When AgPd₅InSb (I4mm, #107) is calculated with PET-OMAD-S (machine-learned potential) (remark: doubtful: the cell and its end members may not have kept one structure), the excess enthalpy over a mechanical mixture of I4/mmm Ag₆InSb and I4/mmm Pd₆InSb is -55.11 meV per atom.